- GeBi3SbTe7 (P3m1, no. 156), +2.4% biaxial strain in the (0001) plane: r²SCAN+rVV10 lattice constant a 4.443 Å, unit-cell edge length c 23.72 Å, theoretical density 7.021 g/cc, average nearest-neighbor distance 3.075 Å, distance from tellurium to the closest atom in its first coordination shell 3.029 Å, longest Te bond length in the first coordination shell 3.280 Å